Calculated properties

## MgAl2O4 spinel (space group Fd-3m), interstitial Pt
HSE06 results
remark: a lower state may be missing; the guest may have taken a host atom's site; a further charge may be stable; this method missed its lab check
max. stable charge state q: 4 e
lowest stable net charge: -2 e

## hafnon (HfSiO₄), beryllium at the hafnium position (Be_{Hf})
DD-RSH-CAM results
nearest-neighbor Be-O distance (charge state +3): 1.54 Å
Δr(Be) from the lattice site, q = +3: 1.23 Å
nearest-neighbor Be-O distance (charge state +2): 1.55 Å
Δr(Be) from the lattice site, q = +2: 1.15 Å
nearest-neighbor Be-O distance (charge state 0): 1.55 Å
Δr(Be) from the lattice site, q = 0: 1.22 Å

## CH₃CH₂OH adsorbed on the (111) face of rhodium after preadsorption of 1.9 C5H4CH3 groups per nm², simulation cell of 1.57 nm² in the surface plane
rev-vdW-DF2 results
longest C-H bond length in the adsorbate: 1.11 Å
intramolecular C–C bond length of the adsorbed species: 1.51 Å
r(C–O) within the adsorbate: 1.45 Å
r(O–H) within the adsorbate: 0.99 Å

## reaction N2H4* → 2 NH2* on Ru(10-15) precovered with 1.2 dmbd per nm², 1.69 nm² cell, dmbd: 2,3-dimethylbutadiene
optB88-vdW//rev-vdW-DF2 results
remark: the same calculation in rev-vdW-DF2 missed its lab check on clean surfaces' barriers
forward activation barrier from the adsorbed reactant: 0.38 eV
transition-state energy relative to the separately adsorbed products: 2.97 eV